Relaxed structures from a DFT study of these cases:
- Sn on Ga's site with added H near the interface of amorphous Al2O3 on β-Ga2O3(-201)
- Sn on Ga's site near the interface of amorphous Al2O3 on β-Ga2O3(-201)

They can include metastable forms and reference structures, such as a clean host or a free molecule. Learned potentials proposed many of the starting structures, and made any amorphous part.

A periodic cell (Al48Ga59HO162Sn, charge +2), relaxed in HSE06:
271
Lattice="10.5862 0 0 0.3246 10.5813 0 0 0 25.3893" pbc="T T T"
Al 0.458 9.944 0.013
Ga 5.97 8.689 0.11
Ga 3.672 6.667 0.191
Ga 9.876 2.264 0.339
Ga 7.83 0.147 0.412
Ga 1.682 4.246 0.422
O 3.365 4.867 0.821
O 5.439 6.953 0.777
O 7.595 9.087 1.041
O 0.982 2.686 1.087
O 0.386 5.523 1.068
O 4.761 9.96 1.099
O 9.589 0.474 1.177
O 3.883 1.917 1.235
O 6.208 4.018 1.157
O 8.382 6.133 1.162
O 6.651 1.431 1.272
O 2.617 7.686 1.291
O 10.48 8.496 1.309
O 1.844 10.434 1.31
O 8.825 3.38 1.433
Ga 6.452 5.891 1.99
Ga 4.336 3.765 2.06
Ga 3.212 9.288 2.13
Ga 2.077 1.61 2.215
Ga 1.027 7.188 2.212
Ga 8.685 8.027 2.171
Ga 5.072 0.795 2.395
Ga 7.269 2.9 2.463
Ga 9.379 4.947 2.462
Ga 10.842 10.112 2.609
O 4.935 5.317 3.113
O 2.77 3.214 3.165
O 7.114 7.358 3.15
O 3.317 0.396 3.287
O 5.509 2.527 3.335
O 9.884 6.716 3.253
O 7.669 4.631 3.364
O 2.047 6.041 3.423
O 4.277 8.216 3.412
O 1.482 8.834 3.394
O 0.627 1.076 3.483
O 9.26 9.448 3.454
O 6.442 10.267 3.524
O 8.306 1.784 3.63
O 10.513 3.944 3.587
Ga 3.762 6.519 3.868
Ga 1.657 4.361 4.044
Ga 5.984 8.54 3.985
Ga 7.793 0.102 4.127
Ga 10.008 2.267 4.115
Ga 3.199 0.522 5.127
Ga 9.757 6.88 5.107
Ga 5.4 2.627 5.175
Ga 7.584 4.749 5.194
Ga 1.383 8.957 5.215
O 4.89 0.958 5.734
O 9.269 5.216 5.747
O 0.838 7.294 5.748
O 7.059 3.099 5.813
O 3.652 6.626 5.814
O 3.055 9.449 5.757
O 1.519 4.491 5.927
O 5.861 8.689 5.891
O 7.691 0.246 5.983
O 2.087 1.712 5.976
O 9.886 2.387 5.982
O 4.271 3.817 5.985
O 6.438 5.917 5.997
O 8.614 8.035 5.962
O 10.809 10.154 5.998
Ga 4.8 5.438 6.805
Ga 1.889 6.24 6.926
Ga 4.098 8.367 6.911
Ga 6.259 10.455 6.939
Ga 0.515 1.137 6.956
Ga 8.137 1.998 6.971
Ga 2.698 3.24 6.964
Ga 10.321 4.14 6.95
Ga 7.066 7.477 6.953
Ga 9.234 9.582 6.959
O 9.322 0.776 7.993
O 6.58 1.418 7.997
O 0.937 2.913 7.981
O 8.759 3.543 8.002
O 3.134 5.033 7.959
O 0.366 5.656 8.011
O 5.269 7.105 7.954
O 2.534 7.777 7.955
O 7.45 9.216 7.98
O 4.723 9.879 7.988
O 1.543 0.086 8.22
O 3.743 2.185 8.238
O 8.096 6.411 8.248
O 10.256 8.531 8.223
O 5.878 4.341 8.412
Ga 1.369 8.983 8.698
Ga 3.24 0.494 8.758
Ga 5.433 2.512 8.838
Ga 9.797 6.855 8.786
Ga 7.716 4.734 8.851
H 5.401 4.828 9.175
Ga 9.18 0.93 9.838
Ga 0.776 3.05 9.829
Ga 2.963 5.118 9.808
Ga 5.203 7.278 9.803
Ga 7.341 9.383 9.832
O 4.723 5.537 10.304
O 0.29 1.374 10.389
O 2.481 3.463 10.391
O 6.87 7.7 10.412
O 9.024 9.829 10.397
O 5.87 0.017 10.606
O 3.119 0.621 10.634
O 8.027 2.124 10.634
O 10.189 4.228 10.619
O 4.056 8.444 10.631
O 1.238 9.116 10.587
O 5.301 2.766 10.676
O 7.481 4.89 10.693
O 1.818 6.282 10.654
O 9.693 6.999 10.669
Ga 1.329 0.349 11.621
Ga 6.501 1.531 11.684
Ga 3.529 2.414 11.66
Ga 8.662 3.638 11.691
Ga 0.201 5.712 11.696
Ga 7.889 6.642 11.711
Sn 2.428 7.886 11.711
Ga 10.021 8.771 11.654
Ga 4.688 10.043 11.659
Ga 5.722 4.512 11.773
O 1.979 1.839 12.625
O 4.118 3.973 12.633
O 10.704 10.295 12.597
O 4.732 1.177 12.725
O 6.312 6.085 12.671
O 8.511 8.185 12.659
O 2.876 9.646 12.704
O 7.538 0.438 12.839
O 9.724 2.567 12.833
O 6.934 3.3 12.766
O 1.299 4.682 12.849
O 9.117 5.423 12.776
O 0.68 7.557 12.817
O 5.689 8.914 12.838
O 3.522 6.787 12.983
Ga 9.229 0.896 13.383
Ga 0.814 3.009 13.421
Ga 2.963 5.101 13.508
Ga 5.21 7.28 13.521
Ga 7.367 9.363 13.455
Al 2.79 9.766 14.501
Al 4.667 1.219 14.55
Al 6.898 3.384 14.589
Al 9.137 5.511 14.618
Al 0.554 7.659 14.676
O 4.456 10.159 14.939
O 6.297 1.759 14.994
O 1.286 0.287 15.14
O 8.563 3.887 15.064
O 0.189 5.981 15.114
O 9.083 0.986 15.2
O 0.74 2.941 15.236
O 5.672 4.545 15.221
O 2.164 8.257 15.18
O 2.882 5.047 15.294
O 8.004 6.688 15.313
O 5.341 7.38 15.341
O 7.26 9.498 15.278
O 3.523 2.325 15.364
O 9.971 8.776 15.422
Al 1.845 1.736 16.037
Al 6.443 6.082 15.962
Al 7.293 0.698 16.15
Al 4.065 3.899 16.143
Al 9.638 2.756 16.235
Al 5.563 9.068 16.201
Al 10.477 10.377 16.215
Al 1.358 5.158 16.482
Al 8.449 8.309 16.465
O 7.953 2.301 17.03
Al 2.332 8.329 17.017
O 5.628 0.147 17.057
O 0.103 1.4 17.133
O 10.478 4.187 17.199
O 1.478 6.8 17.337
O 3.945 9.068 17.26
O 8.709 10.228 17.258
O 6.941 5.249 17.412
O 6.744 8.087 17.355
O 2.655 4.185 17.45
O 1.036 9.495 17.45
O 2.598 1.049 17.555
O 5.094 3.529 17.682
O 9.3 7.194 17.714
Al 4.085 0.156 17.933
Al 6.976 3.407 18.108
Al 1.07 0.454 18.305
Al 8.218 5.936 18.389
Al 0.316 7.406 18.712
Al 3.812 4.12 18.754
Al 7.781 0.516 18.866
Al 10.213 4.094 18.936
O 8.464 4.242 18.991
Al 6.621 8.255 19.139
O 6.626 1.905 19.162
O 10.687 5.74 19.564
O 2.105 7.909 19.594
O 4.367 0.444 19.673
O 4.167 5.569 19.675
O 7.478 6.794 19.736
O 4.916 8.34 19.716
O 7.542 9.614 19.727
O 9.14 0.674 19.909
O 0.463 2.859 19.858
O 10.303 8.581 19.926
O 1.163 0.171 19.965
O 3.481 2.932 20.009
Al 3.6 7.18 20.131
Al 5.215 2.064 20.285
Al 1.932 3.058 20.826
Al 1.23 9.102 20.846
Al 4.41 9.712 20.801
Al 10.524 1.265 20.92
Al 9.062 9.588 20.885
O 5.804 3.717 20.964
Al 5.024 5.298 21.347
Al 0.316 5.809 21.315
Al 7.982 6.483 21.412
O 1.656 4.649 21.667
O 9.235 5.226 21.847
O 4.085 6.86 21.809
O 2.909 9.413 21.76
O 8.65 8.018 21.926
O 10.599 10.228 21.93
O 5.411 1.471 21.976
O 1.558 1.817 21.959
O 0.91 7.311 21.994
O 6.401 6.236 22.085
O 5.53 9.319 22.093
O 9.487 2.199 22.246
O 8.143 10.523 22.336
Al 6.158 0.062 22.752
Al 5.602 3.132 22.758
O 4.283 4.402 22.764
Al 5.479 7.642 22.826
Al 8.883 3.724 22.905
Al 9.258 0.64 23.217
Al 2.642 4.755 23.162
O 7.185 3.694 23.489
Al 3.099 9.405 23.55
Al 1.73 1.716 23.678
Al 0.973 7.369 23.725
Al 8.621 8.302 23.666
O 6.915 7.971 23.988
O 3.046 0.526 24.098
O 2.05 3.406 24.146
O 2.185 6.125 24.214
O 9.86 7.044 24.237
O 4.26 8.153 24.19
O 1.524 8.946 24.263
O 0.232 1.028 24.365
O 5.263 2.416 24.406
O 9.736 4.139 24.423
O 9.409 9.729 24.413
O 6.194 10.499 24.507
O 8.254 1.675 24.688
Al 4.481 0.972 25.133
Al 6.812 2.875 25.132
Al 9.573 5.662 25.288

A periodic cell (Al48Ga59HO162Sn, charge +1, net moment 1 μB), relaxed in HSE06:
271
Lattice="10.5862 0 0 0.3246 10.5813 0 0 0 25.3893" pbc="T T T"
Al 0.459 9.942 0.014
Ga 5.969 8.689 0.109
Ga 3.673 6.664 0.194
Ga 9.876 2.259 0.338
Ga 7.831 0.147 0.409
Ga 1.684 4.242 0.427
O 3.37 4.863 0.806
O 5.442 6.949 0.764
O 7.601 9.083 1.026
O 0.983 2.678 1.074
O 6.207 4.018 1.147
O 0.391 5.52 1.056
O 4.762 9.961 1.088
O 9.589 0.473 1.169
O 3.884 1.915 1.227
O 8.384 6.131 1.151
O 6.652 1.435 1.255
O 2.613 7.691 1.277
O 10.483 8.497 1.298
O 1.844 10.433 1.302
O 8.818 3.383 1.411
Ga 6.452 5.89 1.988
Ga 4.338 3.765 2.058
Ga 3.211 9.287 2.131
Ga 2.077 1.608 2.213
Ga 1.029 7.191 2.213
Ga 8.686 8.027 2.168
Ga 5.069 0.796 2.396
Ga 7.269 2.901 2.46
Ga 9.377 4.948 2.458
Ga 10.843 10.111 2.608
O 2.766 3.218 3.146
O 4.934 5.318 3.098
O 7.113 7.36 3.134
O 9.886 6.717 3.241
O 3.316 0.394 3.279
O 5.509 2.526 3.324
O 7.668 4.631 3.352
O 2.053 6.037 3.404
O 4.283 8.21 3.393
O 1.484 8.833 3.387
O 9.258 9.45 3.438
O 0.626 1.078 3.47
O 6.448 10.262 3.503
O 8.312 1.779 3.609
O 10.516 3.938 3.565
Ga 3.765 6.517 3.874
Ga 1.657 4.361 4.043
Ga 5.985 8.538 3.986
Ga 7.793 0.102 4.127
Ga 10.009 2.267 4.118
Ga 3.199 0.522 5.128
Ga 9.755 6.88 5.105
Ga 5.399 2.627 5.172
Ga 7.583 4.749 5.19
Ga 1.383 8.955 5.216
O 4.895 0.953 5.717
O 9.273 5.21 5.729
O 0.842 7.288 5.733
O 3.06 9.444 5.743
O 7.064 3.093 5.795
O 3.652 6.625 5.804
O 1.514 4.49 5.918
O 8.611 8.038 5.948
O 5.862 8.691 5.882
O 7.692 0.247 5.976
O 2.083 1.714 5.962
O 9.884 2.386 5.976
O 4.266 3.818 5.966
O 6.435 5.92 5.979
O 10.806 10.156 5.984
Ga 4.801 5.436 6.802
Ga 1.886 6.239 6.928
Ga 7.066 7.476 6.949
Ga 4.098 8.367 6.913
Ga 6.259 10.456 6.94
Ga 0.515 1.136 6.955
Ga 8.135 1.999 6.972
Ga 2.697 3.24 6.96
Ga 10.318 4.14 6.952
Ga 9.234 9.581 6.958
O 3.134 5.028 7.95
O 5.272 7.103 7.946
O 2.532 7.777 7.948
O 9.323 0.774 7.989
O 6.578 1.42 7.99
O 0.935 2.91 7.977
O 8.756 3.544 7.996
O 0.362 5.656 8.005
O 7.452 9.217 7.976
O 4.722 9.881 7.981
O 1.542 0.085 8.215
O 3.741 2.183 8.231
O 8.095 6.411 8.242
O 10.255 8.53 8.218
O 5.875 4.341 8.407
Ga 1.369 8.981 8.706
Ga 3.239 0.493 8.764
Ga 5.431 2.511 8.842
Ga 9.796 6.854 8.792
Ga 7.715 4.736 8.856
H 5.399 4.828 9.17
Ga 9.18 0.927 9.837
Ga 0.777 3.05 9.827
Ga 2.96 5.119 9.803
Ga 5.201 7.279 9.799
Ga 7.339 9.38 9.83
O 4.723 5.534 10.311
O 0.288 1.376 10.397
O 2.481 3.461 10.399
O 6.869 7.697 10.421
O 9.02 9.829 10.406
O 5.872 0.017 10.614
O 3.116 0.626 10.642
O 8.028 2.121 10.643
O 10.186 4.224 10.626
O 4.059 8.451 10.635
O 1.23 9.124 10.597
O 5.3 2.766 10.683
O 7.479 4.89 10.701
O 1.807 6.276 10.659
O 9.686 6.999 10.679
Ga 1.326 0.348 11.626
Ga 6.5 1.53 11.683
Ga 3.526 2.413 11.665
Ga 8.66 3.636 11.692
Ga 0.199 5.71 11.697
Ga 7.888 6.642 11.716
Sn 2.427 7.883 11.71
Ga 10.019 8.772 11.661
Ga 4.687 10.041 11.659
Ga 5.718 4.514 11.772
O 1.98 1.833 12.644
O 10.702 10.295 12.615
O 4.732 1.175 12.736
O 4.12 3.966 12.651
O 6.316 6.079 12.691
O 8.512 8.183 12.677
O 2.875 9.648 12.714
O 6.932 3.299 12.775
O 9.118 5.422 12.79
O 0.675 7.559 12.83
O 7.53 0.444 12.857
O 9.717 2.573 12.851
O 1.294 4.684 12.866
O 5.683 8.918 12.855
O 3.518 6.789 13.001
Ga 9.224 0.898 13.385
Ga 0.812 3.008 13.424
Ga 2.962 5.1 13.511
Ga 5.209 7.278 13.524
Ga 7.364 9.363 13.455
Al 2.788 9.765 14.502
Al 4.666 1.22 14.551
Al 6.894 3.385 14.586
Al 9.137 5.507 14.623
Al 0.552 7.658 14.672
O 6.294 1.763 15.014
O 4.452 10.163 14.96
O 8.555 3.886 15.085
O 0.187 5.982 15.131
O 1.284 0.279 15.159
O 9.082 0.988 15.21
O 0.738 2.936 15.245
O 5.669 4.542 15.234
O 2.162 8.257 15.188
O 2.878 5.045 15.303
O 8.007 6.685 15.33
O 7.26 9.498 15.286
O 3.523 2.322 15.377
O 5.342 7.38 15.353
O 9.973 8.773 15.432
Al 1.846 1.734 16.041
Al 6.441 6.079 15.965
Al 7.297 0.692 16.149
Al 4.063 3.899 16.146
Al 9.637 2.75 16.239
Al 5.565 9.067 16.204
Al 10.482 10.375 16.215
Al 1.357 5.158 16.482
Al 8.45 8.307 16.464
Al 2.333 8.327 17.015
O 5.634 0.141 17.073
O 0.102 1.396 17.144
O 7.96 2.288 17.055
O 10.478 4.185 17.206
O 1.485 6.797 17.349
O 3.945 9.064 17.271
O 8.712 10.223 17.262
O 6.934 5.25 17.421
O 6.748 8.087 17.362
O 2.652 4.183 17.46
O 1.035 9.487 17.462
O 2.598 1.047 17.562
O 5.093 3.526 17.691
O 9.302 7.195 17.721
Al 4.085 0.152 17.934
Al 6.975 3.407 18.114
Al 1.07 0.448 18.308
Al 8.214 5.94 18.39
Al 0.317 7.411 18.711
Al 3.812 4.121 18.757
Al 7.784 0.525 18.857
Al 10.213 4.099 18.938
O 8.463 4.249 18.998
Al 6.624 8.263 19.139
O 6.626 1.909 19.173
O 10.69 5.743 19.567
O 2.107 7.911 19.606
O 4.364 0.446 19.675
O 4.168 5.57 19.677
O 7.478 6.8 19.739
O 4.918 8.343 19.718
O 7.544 9.622 19.727
O 9.143 0.679 19.905
O 0.462 2.864 19.863
O 10.304 8.583 19.928
O 1.165 0.173 19.969
O 3.48 2.935 20.016
Al 3.603 7.183 20.131
Al 5.212 2.066 20.286
Al 1.931 3.062 20.83
Al 1.23 9.103 20.85
Al 4.41 9.714 20.801
Al 10.525 1.268 20.919
Al 9.062 9.595 20.882
O 5.804 3.72 20.966
Al 5.025 5.3 21.349
Al 0.317 5.814 21.316
Al 7.983 6.488 21.412
O 1.657 4.654 21.67
O 9.235 5.229 21.844
O 4.088 6.863 21.809
O 2.912 9.416 21.762
O 8.65 8.023 21.926
O 10.599 10.231 21.927
O 5.409 1.473 21.975
O 1.559 1.819 21.961
O 0.908 7.317 21.995
O 6.402 6.238 22.085
O 5.537 9.321 22.087
O 9.488 2.202 22.241
O 8.145 10.532 22.329
Al 6.161 0.066 22.748
Al 5.603 3.134 22.76
O 4.284 4.405 22.765
Al 5.481 7.646 22.825
Al 8.884 3.725 22.902
Al 9.258 0.643 23.217
Al 2.644 4.757 23.166
O 7.187 3.694 23.487
Al 3.101 9.408 23.552
Al 1.732 1.718 23.681
Al 0.975 7.371 23.727
Al 8.623 8.299 23.669
O 6.916 7.972 23.984
O 3.05 0.529 24.095
O 2.052 3.407 24.144
O 2.19 6.132 24.206
O 9.863 7.043 24.232
O 4.264 8.159 24.183
O 1.525 8.95 24.256
O 0.233 1.026 24.359
O 5.267 2.415 24.402
O 9.742 4.142 24.41
O 9.412 9.728 24.404
O 6.197 10.5 24.499
O 8.258 1.671 24.675
Al 4.487 0.97 25.134
Al 6.815 2.872 25.136
Al 9.577 5.658 25.284
